According to optB88-vdW//rev-vdW-DF2, the reaction chd* → cyclo[CH2CHCHCHCHCH]* + H* on Ir(111) precovered with 2.5 Me-amd per nm² (1.61 nm² cell, Me-amd: N,N'-dimethylacetamidinate, chd: 1,3-cyclohexadiene) (remark: the same calculation in rev-vdW-DF2 missed its lab check on clean surfaces' barriers) has an activation barrier relative to the adsorbed reactant of 0.86 eV.
At the DFT-HSE06 level, the Sr-H pair (Sr_Hf–H_i) in HfO2 (Pca2_1, orthorhombic) (charge 0, spin 1/2, about C1 symmetry, nucleus: O with 1 O at 2.06 Å and 4 Hf at 2.18 to 2.32 Å, 2.06 Å from the atom with the most spin) (remark: this charge is never the stable one; the electron may be partly the host's own) shows a principal component of A(¹⁷O) with the smallest absolute value of -19.6 MHz, an intermediate-magnitude principal value of the ¹⁷O hyperfine tensor of -20.1 MHz, a ¹⁷O HFC principal value A_ii (greatest in magnitude) of -198 MHz and a core correction A_1c to the ¹⁷O Fermi-contact hyperfine coupling of 50.7 MHz.
At the DFT-HSE06 level, Ir substituting for Ga in ordered Ga0.75Al0.25P (P-43m, cubic) (atomically ordered alloy) (remark: spin-orbit coupling matters here, and is left out; less sure for a partly filled d or f shell; a charge may not be stable) shows a trap level E_t − E_v (−1/−2) of 2.11 eV and a trap depth E_c − E_t (−1/−2) of 0.18 eV.
At the rev-vdW-DF2 level, Si3H8* on acac-precovered Si-terminated CoSi2(111) (3.4 acac per nm²) (1.49 nm² cell, acac: acetylacetonate) (remark: the layer has a lower arrangement that the search missed) shows a longest intra-adsorbate Si-H bond length of 1.50 Å and a d_Si–Si of the adsorbed species of 2.35 Å.